When interstitial oxygen near the 4H-SiC(11$\bar{2}$0)/SiO$_2$ interface (on the amorphous SiO$_2$ side of interface 1 at 1.7 Å, 1 O + 1 Si neighbours in the 0 state and 2 Si in the -2 state) is calculated with DFT (r2SCAN) (remark: one site in one model; its rebonding leaves an atom further out short of a bond; its depth differs with its charge; the same calculation in HSE06 missed its lab check), the E$_t$ − E$_v$ (-1/-2), 4H-SiC is 1.45 eV.